Simulation summary

Compound	Space group	System	Functional	Remark	Initial-state C 1s BE shift vs. the perfect crystal (avg. of 2 atoms, 2.7 Å from defect center) [eV]	C 1s binding energy shift relative to defect-free bulk in the initial-state approximation (single atom 2.9 Å from the defect centre) [eV]	Carbon 1s initial-state core-level shift (CLS) in binding energy with respect to the pristine crystal, for the one atom with the lower value among 2 inequivalent types 3.4 Å from the center of the defect [eV]	C 1s BE(defective) − BE(pristine), initial state only, single atom, higher-valued of 2 kinds of site at 3.4 Å from the defect centre [eV]	C 1s binding energy shift relative to defect-free bulk in the initial-state approximation (single atom 3.9 Å from the defect centre) [eV]	Carbon 1s initial-state core-level shift (CLS) in binding energy with respect to the pristine crystal, for the one atom with the lower value among 2 inequivalent types 4.0 Å from the center of the defect [eV]
4H-SiC	#186	F-Si pair (F_C–Si_C), 4H polytype, +3 charge state, C site with 4 Si neighbors at 1.89 Å	DFT (r2SCAN)	such values missed their lab check	1.31	1.48	1.43	1.52	1.17	1.17